ordered Ga2Se2.5S0.5 [Cm]; PBEsol; mean electron effective mass 0.22 m_e
strontium lanthanum titanium oxide (SrLa2TiO6) [R-3]; r²SCAN+rVV10 (remark: doubtful); mean electron effective mass 1.95 m_e